Formula  Space group  Method  Density of states within about 0.4 eV of the Fermi level [states/eV per atom]  Spin polarisation near the Fermi level [%]  Largest spin moment on one atom [μB]
rhombohedral Fe3Al3Te4O4  R3m  DFT-PBE  0.479  -34.08  3.041